Computed values

| Compound | Case | Theory | Remark | Result |
|---|---|---|---|---|
| C adatom on Ru(0001) already carrying 3.9 O atoms/nm² | surface cell area 1.02 nm² | optB88-vdW//rev-vdW-DF2 | the same calculation in rev-vdW-DF2 missed its lab check on clean surfaces | formation energy (against CH4(g) and H2(g)) 1.91 eV; change in adsorption energy from the clean surface (positive if weaker) 0.76 eV |
| substitutional N at the O site in a-InGaZnO with In:Ga:Zn = 2:1:2 | O site with d(O–Zn) = 1.98 Å and d(O–In) = 2.08, 2.09 Å in the defect-free cell, ε_F at CBM, μ = ½E(N2) and ½E(O2) | HSE06 (relaxed in HSE06) | a learned potential made the glass; not checked against measurements, and a related check on crystals missed; one site in one model | formation energy (charge +1) 5.41 eV; formation energy (charge 0) 4.49 eV; formation energy (charge -1) 3.93 eV |
| amorphous In-Zn-O (In:Zn = 2:1) containing one interstitial N2 molecule | site next to a void, relaxing at q = 0 to an N2 molecule with no N–metal bonds, Fermi level at the CBM, referenced to gas-phase N2 | HSE06 | a learned potential made the glass; not checked against measurements; without dispersion; one site in one model; includes a lasting rearrangement of the glass | formation energy (charge 0) 1.88 eV |
| Ti(C2H5)I3 adsorbed on an aluminum-terminated γ-TiAl(110) slab | - | rev-vdW-DF2 | this method missed its lab check | formation energy (against Ti(s), CH4(g), HI(g) and H2(g)) -4.37 eV |
| F on O's site in amorphous InGaZnO4 | at an O site originally bonded to Zn at 1.97 Å, In at 2.06 Å, In at 2.20 Å, In at 2.21 Å, Fermi level at the conduction band minimum, against ½F2 and ½O2 | HISS | a learned potential made the glass; not checked against measurements; one site in one model; the ion has left its site, so it's more like an interstitial near a neutral vacancy | formation energy (charge -1) -0.62 eV |
| (O2)_i in amorphous In–Ga–Zn–O (In:Ga:Zn = 1:1:4) | site next to a void, relaxing at q = 0 to triplet O2 with no O–metal bonds, Fermi level at the CBM, referenced to gas-phase O2 | HISS | a learned potential made the glass; not checked against measurements, and a related check on crystals missed; without dispersion; one site in one model | formation energy (charge 0) 0.45 eV; formation energy (charge -1) -0.81 eV; formation energy (charge -2) -1.42 eV |
| an interstitial O2 molecule in amorphous In-Ga oxide (In:Ga = 3:1) | at a site beside a void where it rests at charge 0 as a triplet O2 molecule, with O bonded to In at 2.64 Å, and O bonded to In at 2.51 Å, In at 2.51 Å, Fermi level at the conduction band minimum, against O2 gas | HISS | a learned potential made the glass; not checked against measurements, and a related check on crystals missed; without dispersion; one site in one model | formation energy (charge 0) 1.43 eV |
| CH3CH2CH2C adsorbed on Ru/Si-terminated CsCl-type RuSi(110) | - | rev-vdW-DF2 | this method missed its lab check | formation energy (against CH4(g) and H2(g)) 3.03 eV |
| NBN* on Mo(321) | - | r²SCAN+rVV10//rev-vdW-DF2 | the same calculation in rev-vdW-DF2 missed its lab check | formation energy (against NH3(g), BH3(g) and H2(g)) -3.59 eV |
| CH3CO on Ni/Si-terminated NiSi(111) | - | RPBE//rev-vdW-DF2 | the same calculation in rev-vdW-DF2 missed its lab check | formation energy (against CH4(g), H2O(g) and H2(g)) 1.94 eV |
| adsorbed Mo(OH)Cl4 on the Mo–Si-terminated t-MoSi2(110) surface (t = tetragonal) | - | optB88-vdW//rev-vdW-DF2 | the same calculation in rev-vdW-DF2 missed its lab check | formation energy (against Mo(s), HCl(g), H2O(g) and H2(g)) -6.36 eV |
| H(ads) as an atomic adsorbate on Si-terminated TaSi2(10-12) | - | rev-vdW-DF2 | this method missed its lab check | formation energy (against H2(g)) -0.36 eV |
| oxygen interstitial defect in a-Ga-Zn-O, Ga/Zn = 2/1 | peroxide when q = 0, with d(O–Ga) = 1.85, 1.97 Å for one O, d(O–Zn) = 2.03 Å and d(O–Ga) = 2.13 Å for the other, ε_F at the CBM, O-rich limit (½O2 reference) | HSE06 (relaxed in HSE06) | a learned potential made the glass; not checked against measurements, and a related check on crystals missed; one site in one model | formation energy (charge 0) 1.06 eV; formation energy (charge -1) 0.27 eV; formation energy (charge -2) -1.91 eV |
| CH3N(C)CH3 on Al/Co-terminated CoAl(110) | - | RPBE//rev-vdW-DF2 | the same calculation in rev-vdW-DF2 missed its lab check | formation energy (against CH4(g), NH3(g) and H2(g)) 3.21 eV |
| adsorbed cyclo-CCH2CH2CHCHCH2CH2CH on the (111) surface of iridium | - | r²SCAN+rVV10//rev-vdW-DF2 | the same calculation in rev-vdW-DF2 missed its lab check | formation energy (against CH4(g) and H2(g)) 6.83 eV |
| atomic Si adsorbed on Si-terminated C54-TiSi2(111) | - | optB88-vdW//rev-vdW-DF2 | the same calculation in rev-vdW-DF2 missed its lab check; the surface itself rearranges | formation energy (against SiH4(g) and H2(g)) 0.15 eV |
| interstitial O in amorphous In-Ga-Zn oxide (In:Ga:Zn = 1:3:6) | at a site where it rests at charge 0 as a peroxide ion, with O bonded to Zn at 1.97 Å, In at 2.19 Å, and O bonded to Ga at 1.86 Å, Zn at 2.13 Å, Zn at 2.23 Å, Fermi level at the conduction band minimum, against ½O2 | HISS | a learned potential made the glass; not checked against measurements, and a related check on crystals missed; one site in one model | formation energy (charge 0) 0.24 eV; formation energy (charge -2) -3.14 eV |
| W((CH3)3CN)2(N(CH3)2) adsorbed on Si-terminated tetragonal WSi2(112) | - | RPBE//rev-vdW-DF2 | the same calculation in rev-vdW-DF2 missed its lab check | formation energy (against W(s), CH4(g), NH3(g) and H2(g)) 9.65 eV |
| CH3CH2CH2 on Co/Si-terminated CoSi(100) | - | RPBE//rev-vdW-DF2 | the same calculation in rev-vdW-DF2 missed its lab check | formation energy (against CH4(g) and H2(g)) 2.30 eV |
| interstitial F in amorphous In-Ga-Zn oxide (In:Ga:Zn = 5:1:6) | at a site where it rests at charge -1 as a fluoride ion, with F bonded to Zn at 1.95 Å, Zn at 2.05 Å, Zn at 2.12 Å, Fermi level at the conduction band minimum, against ½F2 | HSE06 | a learned potential made the glass; not checked against measurements; one site in one model | formation energy (charge -1) -3.15 eV |
| chlorine interstitial defect in a-Ga-Zn-O, Ga/Zn = 1/2 | site where it sits as a chloride ion in charge state -1, Cl bonded to Ga at 2.44 Å and Zn at 2.77 Å, E_F at the CBM, relative to ½Cl2 | HSE06 | a learned potential made the glass; not checked against measurements; one site in one model | formation energy (charge -1) -1.35 eV |
| Ga vacancy near the interface of Al2O3 on GaN(0001) | 6.1 Å into the GaN from interface 1, the Ga face, (0001), of GaN against Al2O3, at a site bonded to 4 N, Fermi level at the VBM of GaN, against α-Ga | HSE06 | one site in one model; the defect moves or rebonds away from this site; not converged with the cell's size; a hybrid's energy for a metal is a doubtful reference; not checked against measurements | formation energy (charge +4) 4.56 eV; formation energy (charge +3) 4.83 eV; formation energy (charge +2) 5.82 eV |
| ZnCl* on Cu(111) | - | optB88-vdW//rev-vdW-DF2 | the same calculation in rev-vdW-DF2 missed its lab check | formation energy (against Zn(s), HCl(g) and H2(g)) -1.33 eV |
| monatomic hydrogen adsorbed on the (110) facet of NiAl terminated by both Al and Ni after uptake of 4.3 iodine adatoms per square nanometer | surface cell area 0.94 nm² | rev-vdW-DF2 | this method missed its lab check on clean surfaces | formation energy (against H2(g)) -0.13 eV; change in adsorption energy from the clean surface (positive if weaker) 0.18 eV |